* double perovskite WMgBa₂O₆ (Fm3̄m): hybrid DFT (HSE06) formation energy per atom -2.79 eV/atom
* RuCd₈Hg₃Te₈Se₄ (Cm): r2SCAN+rVV10 (remark: the magnetic order is undecided) magnetization M 0.17 μB per atom
* intermetallic LiTa₃Os₄(114) surface (I4₁/amd): DFT (r2SCAN) work function 4.08 eV
* intermetallic Zr₂Fe₃Pd (R3̄m): DFT (r2SCAN) compression modulus 143 GPa
* intermetallic Ca₂CuAu₂ (C2/c): DFT (r2SCAN) formation energy per atom -0.59 eV/atom
* lead zinc oxide (PbZnO₂) (P6₃mc): DFT (r2SCAN) volume 17.9 Å3/atom
* LaBa₄SbSe₄(100) surface (I4/m): DFT (r2SCAN) surface energy γ 0.46 J/m2
* barium zinc oxide (BaZnO₂) (P3₁21): r2SCAN+U formation energy per atom -2.34 eV/atom
* GaFe₃La₂Ba₄O₁₂F₂ (Pmma): r2SCAN+U, with faces that a learned potential relaxed and DFT didn't energy of formation of a 5 nm nanocrystal based on surface slabs optimised with an ML potential instead of DFT -2.791 eV/atom
* AcPd2Pb (Pmma), (001) surface: DFT (r2SCAN) surface energy γ 0.46 J/m2
* V8S7 (Pm): hybrid DFT (HSE06) computed electronic band gap 1.87 eV
* copper titanium oxide (CuTiO₃) (P1̄): r2SCAN+U largest local moment 0.66 Bohr magnetons, μ_0M 0.00 T